crystal, space group, method, elastic Debye temperature [K]
NbTa2, I4/mmm, DFT-LDA, 256.2
AgNaCdSiS4, I-4, DFT (PBEsol), 240.1
Sn2CGe, R3m, DFT (PBEsol), 290.9
K2YScTe4, P2/m, PBEsol+D3(BJ)-ATM, 223.0
Cs2GaF5, P4/mmm, HISS, 217.2
SnBaN2, I-42d, DFT (PBEsol), 282.6
ZnTi2Si, P4/mmm, HSE06 hybrid DFT, 412.5
NiCo3Fe8, C2/m, MEAM (force field), 446.0
SnVTi2, P4/mmm, HSE06 hybrid DFT, 383.6
ZnPtHf4, Cmmm, DFT (PBEsol), 241.5
Ti2S3, C2/m, r2SCAN meta-GGA, 519.6
InSc3B4, Pmmm, DFT (PBEsol), 684.8
AgAsSnS4, Imma, DFT (PBEsol), 254.3
BeMgSi2P4, I-4, DFT (PBEsol), 549.5
Rh5CoMoGe, Pmmm, DFT (PBEsol), 466.6
PtTiSi, P-62m, PET-MAD-S 1.6 (machine-learned potential), 369.8